First-principles data

NaCu₂AmF₈ (I422, No. 97) by DFT (r2SCAN) → closest Cu–F contact distance 1.90 Å, closest Am–F contact distance 2.36 Å, closest Na–F contact distance 2.40 Å
C38H34Br2P2Pd (P-1) by r2SCAN+rVV10 → ⟨q_Bader⟩(Pd) 0.24 e, ⟨q_Bader⟩(C) -0.13 e, ⟨q_Bader⟩(P) 1.91 e, ⟨q_Bader⟩(H) 0.06 e, ⟨q_Bader⟩(Br) -0.47 e